compound, space group, case, functional, remark, energy of substitution [eV]
Al2 Cu2 Ni1, "R3m, No. 160", "aluminum-site indium (next to 6 Al and 6 Cu), 1 of 14 replaced", r2SCAN-L, doubtful: it includes the strain energy of another functional's geometry, 1.26
B2 Ba2 Mg1 O6, "R3̄m, No. 166", "oxygen-site chlorine, 1 of 24 replaced", MACE-MPA-0 (machine-learned potential), -, 3.20
Ti4O5, I4/m, "Sb substituting for Ti, 1 in 16", HSE06, -, 4.98
CdHg3Te4, R3m, "Li substituting for Hg (site 2 of 3), 1 in 12", SevenNet-l3i5+D3(BJ) (machine-learned potential), -, -1.32
Pd9 Sc2 Te1, "P4/mmm, No. 123", "tellurium-site phosphorus, 1 of 4 replaced", PBEsol, doubtful, -0.47
Rb4In2S5, P-1, "Zn substituting for In (site 2 of 2), 1 in 8", MACE-MPA-0+D3(BJ) (machine-learned potential), -, 0.28
Au5Cu3, Cmmm, "Cd substituting for Au (site 1 of 3), 1 in 20", optB88-vdW, doubtful: it includes the strain energy of another functional's geometry, -0.33
CsLi2BaBr5, P4/mmm, "S substituting for Br (6-fold site), 1 in 20", PET-OMat-S (machine-learned potential), -, 2.71